Compound & Space group & Case & Theory & Remark & E$_{surf}$ [J/m2] \\
\hline
monoclinic Ca$_{8}$O$_{38}$SbTa$_{11}$ & P2 & (101)-oriented surface & r²SCAN & - & 1.1 \\
Lu12Sb3AsO28 & C2/m & (30-1) surface & r²SCAN & - & 1.1 \\
tetragonal niobium iron phosphide (Nb$_{4}$FeP) & P4/mcc & (211)-oriented surface & r²SCAN & - & 2.3 \\
CuNiMnO4 & P4322 & (211) surface & r2SCAN+U & may be polar & 1.4 \\
tetragonal Cu6FeTiSe8 & P-42m, no. 111 & (212) facet & r²SCAN & - & 0.5 \\
hexagonal SSe$_{3}$Ti$_{3}$ & P6$_{3}$/m & (12$\bar{3}$1)-oriented surface & r²SCAN & - & 0.8 \\
ZrCoBC & P4/nmm & (110) surface & r²SCAN & - & 2.1 \\
tetragonal barium copper silicide (BaCu$_{9}$Si$_{4}$) & I4/mcm & (114)-oriented surface & r²SCAN & - & 1.3 \\
tetragonal molybdenum nickel silicide (Mo$_{9}$NiSi$_{6}$) & I$\bar{4}$2m & (301)-oriented surface, treated as non-magnetic & r²SCAN & - & 2.6 \\
cubic CoSSb & P2$_{1}$3 & (110)-oriented surface, treated as non-magnetic & r²SCAN & may be polar & 1.2 \\
triclinic GeO$_{32}$Si$_{7}$Sr$_{16}$ & P1 & (101)-oriented surface & r²SCAN & - & 1.0 \\
Nb3WMo6 & P21/m & (31-1) surface & r²SCAN & - & 2.9 \\
B2 AlPt & - & (110)-oriented surface & r²SCAN & - & 1.1 \\
tetragonal gallium vanadium oxide (GaVO$_{4}$) & I$\bar{4}$ & (301)-oriented surface & r²SCAN & may be polar & 0.8 \\
tetragonal TiCuGa$_{2}$ intermetallic & P4/mmm & (100)-oriented surface & r²SCAN & - & 1.7 \\
CsNd2Ag3Te5 & Cmcm & (010) surface & r2SCAN+rVV10 & - & 0.4 \\
tetragonal CaPt$_{2}$Zn$_{4}$ intermetallic & P4$_{2}$/mnm & (110)-oriented surface & r²SCAN & - & 1.2 \\
orthorhombic zirconium titanium sulfide (ZrTi$_{2}$S) & Cmcm & (041)-oriented surface & r²SCAN & - & 2.0 \\
tetragonal manganese cobalt germanide (Mn$_{4}$Co$_{11}$Ge$_{5}$) & I4/m & (310)-oriented surface & r²SCAN & - & 2.1 \\
monoclinic NSb$_{31}$Si$_{16}$Zn$_{16}$ & C2 & (40$\bar{1}$)-oriented surface & r²SCAN & - & 0.6 \\
rhombohedral TcFe$_{12}$ intermetallic & R$\bar{3}$ & (02$\bar{2}$1)-oriented surface & r²SCAN & - & 2.7 \\
rhombohedral Bi$_{6}$O$_{12}$Sb & R$\bar{3}$ & (10$\bar{1}$0)-oriented surface & GGA-PBEsol & - & 0.4 \\
Sc11InAl12N24 & Pm & (12-1) surface & r²SCAN & - & 1.8 \\
orthorhombic lanthanum gold oxide (La$_{3}$AuO) & Pnma & (121)-oriented surface & r²SCAN & - & 0.9 \\
rhombohedral gadolinium indium oxide (Gd$_{3}$InO$_{6}$) & R$\bar{3}$ & (0001)-oriented surface & r²SCAN & - & 1.3 \\
orthorhombic Ta$_{4}$Mo$_{3}$Ir intermetallic & Pmmm & (111)-oriented surface & r²SCAN & - & 3.1 \\
hexagonal Pr$_{2}$Ir$_{3}$Al intermetallic & P6$_{3}$/mmc & (10$\bar{1}$3)-oriented surface & r²SCAN & - & 1.6 \\
antifluorite Li$_{2}$Se & - & (111)-oriented surface & r2SCAN+rVV10 & - & 0.4 \\
orthorhombic lead hafnium oxide (PbHf$_{2}$O$_{5}$) & Cmmm & (001)-oriented surface & r²SCAN & perhaps lowered by a distortion & 0.9 \\
trigonal NiAgSn$_{2}$ intermetallic & P$\bar{3}$m1 & (02$\bar{2}$1)-oriented surface, treated as non-magnetic & r²SCAN & - & 1.0 \\
SnGe7Si16S48 & C2 & (201) surface & r²SCAN & perhaps lowered by a distortion & 0.3 \\
rhombohedral ScInF6 & R-3, no. 148 & (01-12) facet & r²SCAN & - & 0.7 \\